## reaction Zr(CH3)2(Cp)* → Zr(CH3)(Cp)* + CH3* on Si-terminated ZrSi2(021) (axes c < a < b)
harmonic transition-state theory on RPBE//rev-vdW-DF2 results
base-10 logarithm of the forward reaction rate constant in s⁻¹ at 200 °C: 7.8
base-10 logarithm of the forward reaction rate constant in s⁻¹ at 300 °C: 8.5
base-10 logarithm of the forward reaction rate constant in s⁻¹ at 400 °C: 8.9
common logarithm of the rate constant of the back reaction in s⁻¹ per site, at 300 °C and unit coverages: 0.5

## reaction Ir(EtCp)(cod)* + H* → Ir(cod)* + EtCpH* on Ir(100), EtCpH: 1-ethylcyclopentadiene, cod: 1,5-cyclooctadiene
harmonic transition-state theory on rev-vdW-DF2 results
remark: this method missed its lab check on barriers; the path may rise further; only an estimate, as no saddle converged
log10 k<sub>fwd</sub> (s⁻¹ per site, unit coverages) at 200 °C: 8.5
log10 k<sub>fwd</sub> (s⁻¹ per site, unit coverages) at 300 °C: 9.2
log10 k<sub>fwd</sub> (s⁻¹ per site, unit coverages) at 400 °C: 9.7
common logarithm of the rate constant of the back reaction in s⁻¹ per site, at 300 °C and unit coverages: -17.9

## CH<sub>2</sub>CHCH<sub>2</sub>(a) → CH<sub>2</sub>CHCH(a) + H(a) on the Rh(100) facet
harmonic transition-state theory on RPBE//rev-vdW-DF2 results
base-10 logarithm of the forward reaction rate constant in s⁻¹ at 200 °C: 8.7
base-10 logarithm of the forward reaction rate constant in s⁻¹ at 300 °C: 9.4
base-10 logarithm of the forward reaction rate constant in s⁻¹ at 400 °C: 9.9
common logarithm of the rate constant of the back reaction in s⁻¹ per site, at 300 °C and unit coverages: 8.8

## reaction ZrCp2Cl* → ZrCp2* + Cl* on Al-terminated D023-ZrAl3(110)
harmonic transition-state theory on rev-vdW-DF2 results
remark: this method missed its lab check on barriers; the barrier may be far too high, as the path may not begin at the reactant's lowest pose
base-10 logarithm of the forward reaction rate constant in s⁻¹ at 200 °C: 4.0
base-10 logarithm of the forward reaction rate constant in s⁻¹ at 300 °C: 5.5
base-10 logarithm of the forward reaction rate constant in s⁻¹ at 400 °C: 6.5
common logarithm of the rate constant of the back reaction in s⁻¹ per site, at 300 °C and unit coverages: 5.7

## CF<sub>2</sub>C(O)CHC(CF)O* → CC(O)CHC(CF<sub>2</sub>)O* + F* step on the (001) face of Al/Cu-terminated η2-CuAl, indexed with b < c < a
harmonic transition-state theory on RPBE//rev-vdW-DF2 results
base-10 logarithm of the forward reaction rate constant in s⁻¹ at 200 °C: 9.2
base-10 logarithm of the forward reaction rate constant in s⁻¹ at 300 °C: 9.9
base-10 logarithm of the forward reaction rate constant in s⁻¹ at 400 °C: 10.4
common logarithm of the rate constant of the back reaction in s⁻¹ per site, at 300 °C and unit coverages: -14.9

## the reaction Mo(CH2CHCH2)Cp(CO)2* → Mo(CH2CCH2)Cp(CO)2* + H* on Mo(321) precovered with 6.6 CO per nm², 1.67 nm² cell
harmonic transition-state theory on optB88-vdW//rev-vdW-DF2 results
remark: the same calculation in rev-vdW-DF2 missed its lab check on clean surfaces' barriers; an adsorbate's ring lies on the surface, and has nearly left its metal; the barrier may be far too high, as the path may not begin at the reactant's lowest pose; may be too fast, as any rise to the separated fragments isn't counted
base-10 logarithm of the forward reaction rate constant in s⁻¹ at 200 °C: 5.7
base-10 logarithm of the forward reaction rate constant in s⁻¹ at 300 °C: 7.0
base-10 logarithm of the forward reaction rate constant in s⁻¹ at 400 °C: 7.9

## the reaction EtCpH* → (EtCp)* + H* on Ni/Si-terminated NiSi(111) precovered with 1.9 (EtCp) per nm², 1.54 nm² cell, EtCpH: 1-ethylcyclopentadiene
harmonic transition-state theory on optB88-vdW//rev-vdW-DF2 results
remark: the same calculation in rev-vdW-DF2 missed its lab check on clean surfaces' barriers
base-10 logarithm of the forward reaction rate constant in s⁻¹ at 200 °C: 9.1
base-10 logarithm of the forward reaction rate constant in s⁻¹ at 300 °C: 9.9
base-10 logarithm of the forward reaction rate constant in s⁻¹ at 400 °C: 10.5
common logarithm of the rate constant of the back reaction in s⁻¹ per site, at 300 °C and unit coverages: 2.3

## NH<sub>3</sub>* → NH<sub>2</sub>* + H* on acac-precovered Ru(10-15) (1.8 acac/nm²), 1.69 nm² cell, acac: acetylacetonate
harmonic transition-state theory on optB88-vdW//rev-vdW-DF2 results
remark: the same calculation in rev-vdW-DF2 missed its lab check on clean surfaces' barriers
base-10 logarithm of the forward reaction rate constant in s⁻¹ at 200 °C: 1.6
base-10 logarithm of the forward reaction rate constant in s⁻¹ at 300 °C: 3.5
base-10 logarithm of the forward reaction rate constant in s⁻¹ at 400 °C: 4.9
common logarithm of the rate constant of the back reaction in s⁻¹ per site, at 300 °C and unit coverages: 0.7

## elementary step Al(CH<sub>3</sub>)<sub>3</sub>* → Al(CH<sub>3</sub>)<sub>2</sub>* + CH<sub>3</sub>* on CoAl(110) (Al/Co termination) precovered with 6.6 CO per nm², slab cell with a surface area of 0.91 nm²
harmonic transition-state theory on r²SCAN+rVV10//rev-vdW-DF2 results
remark: the same calculation in rev-vdW-DF2 missed its lab check on clean surfaces' barriers; an adsorbed state may be short-lived; the layer rearranges into a higher form than its reference, and a lower one may exist; no saddle, as the path falls straight to the products; the slab's lower magnetic state isn't used; DFT didn't follow the whole path
base-10 logarithm of the forward reaction rate constant in s⁻¹ at 200 °C: 12.6
base-10 logarithm of the forward reaction rate constant in s⁻¹ at 300 °C: 12.3
base-10 logarithm of the forward reaction rate constant in s⁻¹ at 400 °C: 12.2

## reaction AlCpI2* → AlI2* + (Cp)* on Al-terminated Ni2Al3(10-11)
harmonic transition-state theory on r²SCAN+rVV10//rev-vdW-DF2 results
remark: the same calculation in rev-vdW-DF2 missed its lab check on barriers; an adsorbate's ring lies on the surface, and has nearly left its metal
base-10 logarithm of the forward reaction rate constant in s⁻¹ at 200 °C: 8.3
base-10 logarithm of the forward reaction rate constant in s⁻¹ at 300 °C: 9.2
base-10 logarithm of the forward reaction rate constant in s⁻¹ at 400 °C: 9.8

## reaction Hf(N(CH3)2)3(NH2)* → Hf(HN(CH3)2)(N(CH3)2)2(NH)* on Hf/N-terminated HfN(100)
harmonic transition-state theory on rev-vdW-DF2 results
remark: this method missed its lab check on barriers
base-10 logarithm of the forward reaction rate constant in s⁻¹ at 200 °C: -1.3
base-10 logarithm of the forward reaction rate constant in s⁻¹ at 300 °C: 1.3
base-10 logarithm of the forward reaction rate constant in s⁻¹ at 400 °C: 3.1
lg(k<sub>rev</sub>/s⁻¹) at 300 °C: 5.3

## reaction Si2Cl6* → 2 SiCl3* on Ni-terminated δ-Ni2Si(100) (axes b < a < c) precovered with 13.4 Si per nm², slab cell with a surface area of 1.05 nm²
harmonic transition-state theory on optB88-vdW//rev-vdW-DF2 results
remark: the same calculation in rev-vdW-DF2 missed its lab check on clean surfaces' barriers; a lower path, on which other bonds change too, may exist; only an estimate, as no saddle converged
base-10 logarithm of the forward reaction rate constant in s⁻¹ at 200 °C: 4.7
base-10 logarithm of the forward reaction rate constant in s⁻¹ at 300 °C: 6.1
base-10 logarithm of the forward reaction rate constant in s⁻¹ at 400 °C: 7.1
log10 of the reaction probability per gas-surface collision at 300 °C: -4.6